Simulation summary

Q: What does ωB97X-D3(BJ) give for gaseous In(C5Me5)Me (name: methyl(pentamethylcyclopentadienyl)indium)?
A: The energy of zero-point vibrations is 6.990 eV.

Task: estimate the ωB97X-D3(BJ) result for gaseous Ti(NMe2)2(OH)2⁻ (doublet, anion of: bis(dimethylamido)dihydroxotitanium).
Answer: energy of zero-point vibrations 5.066 eV

Q: What does ωB97X-D3(BJ) give for gaseous SbFCl2⁺ (doublet, cation of: dichlorofluoroantimony)?
A: The energy of zero-point vibrations is 0.123 eV.

Q: What does ωB97X-D3(BJ) give for gaseous Se(NCO)2 (name: bis(isocyanato)selenium)?
A: The energy of zero-point vibrations is 0.727 eV, the lowest harmonic vibrational wavenumber is 15 cm-1 and the harmonic wavenumber of the highest-frequency mode is 2328 cm-1.

Task: estimate the ωB97X-D3(BJ) result for gaseous Zr(OtBu)3⁺ (singlet, cation of: tris(tert-butoxo)zirconium).
Answer: energy of zero-point vibrations 10.331 eV

Q: What does ωB97X-D3(BJ) give for gaseous HfCl(NMe2)3 (name: chlorotris(dimethylamido)hafnium)?
A: The energy of zero-point vibrations is 6.723 eV.

Task: estimate the ωB97X-D3(BJ) result for gaseous ZnMePh⁻ (doublet, anion of: methyl(phenyl)zinc) (remark: the ion is at best metastable).
Answer: energy of zero-point vibrations 3.371 eV

Q: What does ωB97X-D3(BJ) give for gaseous MoMe(CO)2⁺ (triplet, cation of: dicarbonyl(methyl)molybdenum)?
A: The energy of zero-point vibrations is 1.378 eV.

Task: estimate the ωB97X-D3(BJ) result for gaseous CF3OH⁻ (doublet, in loosely held pieces, anion of: trifluoromethanol).
Answer: energy of zero-point vibrations 0.642 eV, lowest harmonic vibrational wavenumber 41 cm-1 and harmonic wavenumber of the highest-frequency mode 2805 cm-1

Q: What does ωB97X-D3(BJ) give for gaseous Me2CO⁺ (doublet, cation of: acetone)?
A: The energy of zero-point vibrations is 2.240 eV.

Q: What does ωB97X-D3(BJ) give for gaseous Si(CF3)Cl (name: chloro(trifluoromethyl)silicon)?
A: The energy of zero-point vibrations is 0.418 eV and the harmonic wavenumber of the highest-frequency mode is 1220 cm-1.

Q: What does ωB97X-D3(BJ) give for gaseous GaHI2 (name: hydridodiiodogallium)?
A: The energy of zero-point vibrations is 0.229 eV.

Task: estimate the ωB97X-D3(BJ) result for gaseous Co(CO)(NO)(PF3) (name: carbonyl(nitrosyl)(trifluorophosphine)cobalt).
Answer: energy of zero-point vibrations 0.704 eV

Q: What does ωB97X-D3(BJ) give for gaseous AlH2(SiH3) (name: dihydrido(silyl)aluminium)?
A: The energy of zero-point vibrations is 1.016 eV, the lowest harmonic vibrational wavenumber is 3 cm-1 and the harmonic wavenumber of the highest-frequency mode is 2231 cm-1.

Task: estimate the ωB97X-D3(BJ) result for gaseous AlH2(nBu) (name: butyldihydridoaluminium).
Answer: energy of zero-point vibrations 3.713 eV

Task: estimate the ωB97X-D3(BJ) result for gaseous RhCp(CO)(OH2)⁺ (doublet, cation of: aqua(carbonyl)(cyclopentadienyl)rhodium).
Answer: energy of zero-point vibrations 3.211 eV

Q: What does ωB97X-D3(BJ) give for gaseous SnMe(OMe)2⁻ (singlet, anion of: dimethoxo(methyl)tin)?
A: The energy of zero-point vibrations is 3.170 eV.

Q: What does ωB97X-D3(BJ) give for gaseous HfCp(OH)2⁻ (singlet, anion of: (cyclopentadienyl)dihydroxohafnium)?
A: The energy of zero-point vibrations is 2.907 eV.

Task: estimate the ωB97X-D3(BJ) result for gaseous CF3CH2CF3⁺ (doublet, cation of: 1,1,1,3,3,3-hexafluoropropane).
Answer: energy of zero-point vibrations 1.508 eV

Q: What does ωB97X-D3(BJ) give for gaseous SiCl2(NMe2)2 (name: dichlorobis(dimethylamino)silane)?
A: The energy of zero-point vibrations is 4.664 eV.

Task: estimate the ωB97X-D3(BJ) result for gaseous AlH⁻ (doublet, anion of: aluminium monohydride) (remark: more diffuse functions might bind the anion more).
Answer: energy of zero-point vibrations 0.092 eV and vibrational frequency (harmonic) 1488 cm-1

Q: What does ωB97X-D3(BJ) give for gaseous TaBr4⁺ (singlet, cation of: tantalum tetrabromide)?
A: The energy of zero-point vibrations is 0.106 eV, the lowest harmonic vibrational wavenumber is 79 cm-1 and the harmonic wavenumber of the highest-frequency mode is 339 cm-1.

Task: estimate the ωB97X-D3(BJ) result for gaseous Mg(thd)2 (name: bis(2,2,6,6-tetramethyl-3,5-heptanedionato)magnesium).
Answer: energy of zero-point vibrations 15.504 eV

Task: estimate the ωB97X-D3(BJ) result for gaseous BCl3⁺ (doublet, cation of: boron trichloride).
Answer: energy of zero-point vibrations 0.198 eV

Task: estimate the ωB97X-D3(BJ) result for gaseous Ir(acac)(CO) (name: (acetylacetonato)(carbonyl)iridium).
Answer: energy of zero-point vibrations 3.349 eV

Q: What does ωB97X-D3(BJ) give for gaseous SbMe3 (name: trimethylantimony)?
A: The energy of zero-point vibrations is 2.978 eV.

Q: What does ωB97X-D3(BJ) give for gaseous SnCl3Br (name: bromotrichlorotin)?
A: The energy of zero-point vibrations is 0.127 eV, the lowest harmonic vibrational wavenumber is 86 cm-1 and the harmonic wavenumber of the highest-frequency mode is 419 cm-1.

Task: estimate the ωB97X-D3(BJ) result for gaseous SnH2(PH3)⁻ (doublet, in loosely held pieces, anion of: dihydrido(phosphine)tin).
Answer: energy of zero-point vibrations 0.948 eV, lowest harmonic vibrational wavenumber 40 cm-1 and harmonic wavenumber of the highest-frequency mode 2483 cm-1

Task: estimate the ωB97X-D3(BJ) result for gaseous Mo(C2H4)(CO)4⁻ (doublet, anion of: tetracarbonyl(ethylene)molybdenum).
Answer: energy of zero-point vibrations 2.331 eV

Q: What does ωB97X-D3(BJ) give for gaseous Sn(OH)3⁺ (singlet, cation of: trihydroxotin)?
A: The energy of zero-point vibrations is 1.102 eV, the lowest harmonic vibrational wavenumber is 139 cm-1 and the harmonic wavenumber of the highest-frequency mode is 3813 cm-1.

Task: estimate the ωB97X-D3(BJ) result for gaseous BEtCl2 (name: dichloro(ethyl)borane).
Answer: energy of zero-point vibrations 1.973 eV

Task: estimate the ωB97X-D3(BJ) result for gaseous AlH2(vinyl)⁺ (doublet, cation of: dihydrido(vinyl)aluminium).
Answer: energy of zero-point vibrations 1.428 eV, lowest harmonic vibrational wavenumber 128 cm-1 and harmonic wavenumber of the highest-frequency mode 3186 cm-1